Ga2Sc2P3N (I4/mmm) by WC (remark: doubtful: it includes the strain energy of another functional's geometry) -> GaScN2–GaScP2 mixing energy (P4/mmm endmembers as reference) 55.01 meV atom⁻¹